DFT results

AcCl2F [P63/mmc] was studied in optB86b-vdW, where its enthalpy of formation equals -3.26 eV atom⁻¹.
Within r2SCAN+rVV10, Ag3Au2In5Se10 [P1] is found to have an enthalpy of formation of -0.44 eV atom⁻¹.
In experiments on AgI (phase not stated), the formation enthalpy is -62.3 kJ/mol (298 K). AgI [P3m1] was studied in HSEsol, where its enthalpy of formation equals -0.32 eV atom⁻¹.
Na2CdCl4 [I-42d] was studied in DFT-r2SCAN, where its enthalpy of formation equals -1.76 eV atom⁻¹.
FeNbF6 [P-1] was studied in r2SCAN+U, where its enthalpy of formation equals -2.99 eV atom⁻¹.
Cs2CrCl4 [I41md] was studied in DFT-PBE, where its enthalpy of formation equals -1.45 eV atom⁻¹.
RbInSn [P4/nmm] was studied in DFT-r2SCAN, where its enthalpy of formation equals -0.31 eV atom⁻¹.
Within DFT-HSE06, Fe3(PO4)2 [P21/c] is found to have an enthalpy of formation of -2.12 eV atom⁻¹.
Within DFT-HSE06, SrGe2O5 [Cmce] is found to have an enthalpy of formation of -2.09 eV atom⁻¹.
Within DFT-r2SCAN, RbZnScF6 [F-43m] is found to have an enthalpy of formation of -3.44 eV atom⁻¹.
PaUV [P63/mmc] was studied in DFT-PBE, where its enthalpy of formation equals 0.07 eV atom⁻¹.
Li2AuSn2 [I41/amd] was studied in DFT-r2SCAN, where its enthalpy of formation equals -0.29 eV atom⁻¹.